Calculated properties

Crystal, Space group, System, Functional, Remark, Result
a-Si:H with C_H = 10 at.% (simulation cell: H12Si108), -, "reaction Si-H + NH3 → Si-NH2 + H2 of one molecule with one Si-H bond, lowest obtained in a survey of bonds of the same type", r2SCAN on r2SCAN+rVV10 geometries, the same calculation in r2SCAN+rVV10 missed its lab check on reaction energies; a learned potential made the glass; some cells of the glass have a lower form, "reaction energy (relative to the gas-phase molecule and pristine glass, by-product in the gas phase, negative if exothermic) -0.36 eV"
the gas-phase abstraction Ru(C6H6)(chd) + O → Ru(cyclo[CH2CHCHCHCHCH])(C6H6) + OH, -, "chd: 1,3-cyclohexadiene", ωB97X-D3(BJ), -, r(C–H) of the reacting bond in the first reactant 1.10 angstrom; Mayer's bond order for the reacting carbon-hydrogen bond in the first-listed reactant 0.94; q_Hirshfeld(Ru) in the first reactant 0.32 e; reaction-centre C charge in the first reactant by Hirshfeld partitioning -0.08 e
additional Pt atom in organosilicate glass (SiCOH) with a 25% fraction of CH2 bridging groups, -, "0 charge state, average over supercells", r²SCAN, the glass is a bond-switching model, "Bader charge of Pt at the transition state of migration -0.15 e; net spin moment at the transition state of migration 0.0 Bohr magnetons; d_min(Pt–X), X = any atom, migration saddle point 1.92 angstrom; strain energy of the glass at the transition state of migration 1.25 eV"
"2D PbGeTe2 (SnS prototype), top Ge+Te, bottom Pb+Te", -, optimized from a polar starting geometry, HSE06 on r2SCAN+rVV10 geometries, not checked against measurements; another form is lower than the polar one, theoretical band gap 1.40 eV
amorphous HfO2 with a surface fluorine density of 6.7 nm⁻², -, "surface Hf atom (bonded to 3 O and 3 F, and to N of the adsorbate; 2.7 Å below the adsorbate-free surface's top heavy atom) beside intact adsorbed HNMe2, surface coverage 0.84 nm⁻²", r2SCAN ΔSCF on r2SCAN+rVV10 geometries, "its lab check passed, but had no case like this; one small patch, and a learned potential made the glass; the surface is metastable, as it has a lower form; a bond of the surface opens; less sure for a transition metal in a compound", hafnium 4f7/2 core-electron binding energy shift (ΔCEBE) from the same level in the substrate 0.56 eV; initial-state term of ΔE_B(Hf 4f7/2) relative to the substrate line 0.41 eV; Hf 4f7/2 final-state shift vs. the substrate line 0.15 eV
(111) facet of SrF2, -, "reaction Sr* + 2 F* + 2 Hacnac(g) → Sr vacancy + Sr(acnac)2(g) + 2 HF(g) (acnac = 4-iminopent-2-en-2-olate) at a top Sr atom (originally bonded to 7 F), in-plane supercell area: 1.29 nm2", rev-vdW-DF2//r2SCAN+rVV10, r2SCAN+rVV10 missed its lab check on which materials etch, energy of the overall reaction per atom removed 6.29 eV
"dissociative ionization of gaseous BCl2(NiPr2) by electron impact to give BCl2, rearranged NiPr2⁺ and 2 outgoing electrons", -, -, ωB97M-V//ωB97X-D3(BJ), not checked against measurements, thermodynamic threshold (T = 0 K) 9.89 eV
gaseous Ru(O2CH), -, name: (formato)ruthenium, G0W0@ωB97X-D3(BJ)//ωB97X-D3(BJ), not checked against measurements, "binding energy of occupied level 1 counted down from the HOMO, degenerate levels counted once 8.0 eV; binding energy of occupied level 2 counted down from the HOMO, degenerate levels counted once 8.5 eV; binding energy of occupied level 3 counted down from the HOMO, degenerate levels counted once 9.5 eV; binding energy of occupied level 4 counted down from the HOMO, degenerate levels counted once 9.9 eV; binding energy of occupied level 5 counted down from the HOMO, degenerate levels counted once 10.6 eV; binding energy of occupied level 6 counted down from the HOMO, degenerate levels counted once 11.1 eV"
reaction Co(EtCp)2* → Co(EtCp)* + (EtCp)* on Co/Si-terminated CoSi2(110), -, -, r2SCAN+rVV10//rev-vdW-DF2, this method puts whole depositions too far uphill, reaction energy at infinite separation of the adsorbed species -1.85 eV
"RuCl4* on O-precovered Ru(0001), 9.8 O nm⁻²", -, periodic surface cell of 1.02 square nanometres, RPBE//rev-vdW-DF2, the same calculation in rev-vdW-DF2 missed its lab check on clean surfaces; it may split as it lands, weakening of adsorption relative to the clean surface (positive if weaker) 3.72 eV
β-Ga2O3, C2/m, "N on O's site next to interstitial H, on the O site with 3 Ga neighbours at a mean 1.87 Å, net spin 1 μB at charge +1 and 0 μB at charge 0, in a metastable form at charge 0", r²SCAN, "one charge is never the lowest (negative U); the host also self-traps holes; such barriers missed their lab check, and real ones can be far lower", "classical barrier to hole trapping by the defect in charge state 0, from configuration-coordinate curves 0.18 eV; Marcus barrier for hole capture in charge state 0 0.15 eV"
(101)-oriented α-cristobalite SiO2 with a single-silanol surface concentration of 4.9 × 10¹⁴ cm⁻², -, "W atom (in C2H5Cl3W; bonded to C and 3 Cl, and to O of the surface) of the adsorbed product of the step O-WCl4* + BEt3 → O-WEtCl3* + BEt2Cl (earlier: WCl5 binds at O-H and loses Cl as HCl), surface coverage 0.61 nm⁻²", PBEsol ΔSCF on r2SCAN+rVV10 geometries, not checked against measurements; the product may have lower forms; about the mean of a spin-split line; less sure for a transition metal in a compound, ΔBE(W 4f7/2) vs. gas-phase WF6 (reference W bonded to 6 F) -4.90 eV
alpha-quartz GeO2, No. 152, "F(O), spin state with total moment 1 μB for defect charge 0 and 0 μB for defect charge -1, metastable form of the defect at charge 0", HISS, "one charge is never the lowest (negative U); it has rearranged away from the named sites; one vibration describes it poorly; from an extrapolated curve; such barriers missed their lab check, and real ones can be far lower", "classical barrier to hole trapping by the defect in charge state -1, from configuration-coordinate curves 1.30 eV"
pristine (1-102) facet of α-phase Al2O3, -, "C atom (bonded to 2 O and C, and to O of the surface) of intact adsorbed acetic acid, surface coverage 0.82 nm⁻²", r2SCAN on r2SCAN+rVV10 geometries, "at best metastable, as a reacted form is lower", "ground-state partial charge on C from Bader analysis 1.45 e; final-state Bader charge of C, including the core-hole charge 0.40 e; core-hole-induced increase in the adsorbate's Bader electron count (overestimates CT) 0.55"
hexagonal La2O3, No. 164, "N(O)-N(O) associate, charge +2, spin 1, on the O site with 6 La at a mean 2.73 Å and the O site with 4 La at a mean 2.39 Å, about Cs symmetry", PBEsol on HSE06 geometries, -, total spin population on the La atoms 0.31 electrons; total spin population on the N atoms 1.53 electrons; total spin population on the O atoms 0.17 electrons
gaseous Si(vinyl), -, name: vinylsilicon, binary-encounter-Bethe (BEB) theory on G0W0 levels//ωB97X-D3(BJ), not checked against measurements, Maxwellian electron-impact ionization rate coefficient at T_e = 2 eV 8.6e-16 m³/s; Maxwellian electron-impact ionization rate coefficient at T_e = 3 eV 4.6e-15 m³/s; Maxwellian electron-impact ionization rate coefficient at T_e = 5 eV 2.1e-14 m³/s; Maxwellian electron-impact ionization rate coefficient at T_e = 10 eV 8.5e-14 m³/s
bilayer of GaSe-type Ga2SSe (Se-Ga-Ga-S from the bottom) on GaSe in AbbA BaaB stacking, -, "stacking listed bottom to top, anions in uppercase, layers strained to a common in-plane lattice constant", LDA, not checked against measurements, valence-band maximum (VBM) vs. vacuum above the slab -5.908 eV; conduction band edge with respect to the vacuum level above the slab -4.224 eV
reaction SiH3CH3* → CH3* + SiH3* on Si-terminated MnP-type RhSi(011) (axes b < a < c) precovered with 8.8 CH3 per nm², -, periodic surface cell of 1.58 square nanometres, RPBE//rev-vdW-DF2, "the layer rearranges into a lower form than its reference; the layer has a lower arrangement that the search missed; counts from the reactant's rearranged layer; the top may be too high, as its layer is in a higher form than the reactant's; the search may have missed a lower arrangement of the layer; only an estimate, as no saddle converged; the reactant is unbound in this method, so this means little", "E_TS − E_IS, with the adsorbed reactant as initial state 4.29 eV"
ZrSiO4 in the amorphous state, -, "reaction Si-O + NH3 → Si-NH2 + H-O of one molecule with one Si-O bond, one representative site: d(Si–O) = 1.68 Å, attacked Si neighbors 4 O, leaving O neighbors 2 Si + 1 Zr, ∠Si–O–X = 87°, 123° from this bond", r2SCAN+rVV10, "a learned potential made the glass; other bonds change too; the highest of 3 saddles; rough, as the saddle's unstable mode wasn't resolved; a higher saddle may lie on the way", zero-point energy correction to the transition-state energy relative to the free gas and the empty glass 0.14 eV
chlorine incorporated in place of oxygen in an amorphous In-Ga-O network (In-to-Ga ratio of 1 to 5), -, "charge +1, as a chloride ion, with Cl bonded to Ga at 2.19 Å, Ga at 2.37 Å, Ga at 2.63 Å", r²SCAN, a learned potential made the glass, harmonic frequency of the defect's highest localized mode with the host clamped 354 cm^-1; AIM charge q(Cl) of that atom -0.59 e
α-PbO2-structured TiO2 with 1 Y_Ti and 1 Sb_Ti substitutions in 16 formula units, -, "lowest-energy configuration found, zero stress, space group P1", HSE06 on r2SCAN+rVV10 geometries, not checked against measurements; the α-PbO2-type cell's phonons weren't tested, theoretical band gap 4.08 eV
PtAl2, No. 225, "fluorite lattice, [100] tensile loading under constant 8 GPa hydrostatic confinement, all other strains free to relax, stress and strain as increments from the hydrostatic preload", RPBE, past the first instability in r2SCAN, σ_true at 55% tensile strain 40.5 GPa; σ_true at 57.5% tensile strain 40.4 GPa; σ_true at 60% tensile strain 40.0 GPa; σ_true at 62.5% tensile strain 39.4 GPa
AlSb, -, "S(Sb), net charge +1 per defect, number density 1 x 10^20/cm^3, scattering by free charge carriers excluded", r2SCAN + T-matrix and Boltzmann transport, this method missed its lab check on dopants that give free carriers; the defect's scattering is probably a little low, loss of lattice thermal conductivity (LTC) at 300 K 51 %; defect contribution to the thermal resistivity at 300 K 16 m K/kW
"zinc-blende-type AlN alloyed with In and La at cation fractions of 4.17% and 4.17%, respectively", -, "no applied stress, one SQS realization with cell contents Al44In2La2N48", GGA-PBEsol, not checked against measurements, energy above the wurtzite phase 38.7 meV per formula unit